Σ51 (117)[1-10] symmetric tilt grain boundary in fluorite CoSi2 | RPBE (remark: not checked against measurements; may include another fault beside the boundary; a lower structure may exist; may depend on the cell's size) | work of separation: 2.86 J m⁻²
decomposition of surface-bound MoO₂(C₂H₅)I to surface-bound MoO₂(C₂H₄)I and hydrogen adatom on Mo(110) | RPBE//rev-vdW-DF2 | E_a from the adsorbed reactant: 0.84 eV